{"formula": "gaseous ZnCl(OPh)", "case": "name: chloro(phenoxo)zinc", "xc": "binary-encounter-Bethe (BEB) theory on Hartree-Fock orbitals with an ωB97M-V threshold", "remark": "not checked against measurements", "σ_ion (total, electron impact, 70 eV) [Å²]": 18.7, "σ_ion (total, electron impact, 100 eV) [Å²]": 18.5, "σ_ion (total, electron impact, 200 eV) [Å²]": 15.2, "σ_ion (total, electron impact, 500 eV) [Å²]": 9.28, "σ_ion (total, electron impact, 1000 eV) [Å²]": 5.76}